First-principles data

Crystal; Space group; System; Functional; Result
Ba2ZrTiN4; P4mm; C substituting for N (next to 1 Zr), 1 in 16; HSE06; "calculated gap between filled and empty levels 0.000 eV; largest spin moment on one atom 0.347 μB"
Ca₃CuRhO₆; No. 15; neutral O self-interstitial (Oᵢ), cell size N_atoms = 44; HSE06; "calculated gap between filled and empty levels 1.292 eV; net spin moment of the cell 8 μB; largest spin moment on one atom 0.732 μB"
Mn₂CoAl; No. 216; -; r2SCAN; calculated gap between filled and empty levels 0.000 eV
pyrochlore La₂Zr₂O₇; -; Zr-site Ru (Ru_Zr), 1 in every 8 substituted; r2SCAN; calculated gap between filled and empty levels 0.667 eV